Calculated properties

CrFe3As3 (space group Cc) by r²SCAN+rVV10 → volume 15.3 Å³ per atom
Mn5Ga2 (space group I4/mmm, No. 139) by DFT (PBEsol) → bulk modulus 174 GPa
AlAsO4 (aluminum orthoarsenate) (space group P3121, No. 152) by r²SCAN+rVV10 → shear modulus 27 GPa, Young's modulus 65 GPa
CaMg9V5O15 (space group Cm, No. 8) by r²SCAN+U → largest atomic moment 2.21 μB, magnetisation 0.00 T, lead of parallel spins over the best other order -166 meV per magnetic atom
SrTi2H6 (space group I41md) by r2SCAN meta-GGA → formation energy -0.51 eV per atom
NiIn2O5 (space group P-1, No. 2) by r²SCAN+U (remark: the magnetic order is undecided) → net magnetic moment 0.00 μB per atom
TiWMn2 (space group Fm-3m, No. 225), (111) surface, no spin by r2SCAN meta-GGA → surface energy 3.58 J/m²
Bi2FeO5 (space group P1, No. 1) by r²SCAN+U+rVV10 → formation energy -1.38 eV per atom
B13O6S9 (space group P321, No. 150) by HSE06 hybrid DFT → theoretical band gap 4.01 eV
La2Ti2O7 (space group Cmc21), (010) surface by r2SCAN meta-GGA → ionization potential 6.75 eV
NiCoMoS4 (space group I-4, No. 82) by r²SCAN+rVV10 → density 5.16 g/cm³, energy above competing phases 42 meV/atom, cohesive energy 4.71 eV/atom, states at Fermi level 0.25 per eV per atom
Li2MnPd3 (space group R-3m, No. 166) by r2SCAN meta-GGA → net magnetic moment 0.00 μB per atom